First-principles data

At the PBE+D3(BJ) level, an atomically thin sheet of SnGeSb₄Te₈ (Cm) (2 monolayers) (remark: doubtful) shows a work function of 4.95 eV.

According to PBEsol, the (001) surface of Hf2TiC3 (Immm) (9.6 Å film) has a work function of 3.34 eV.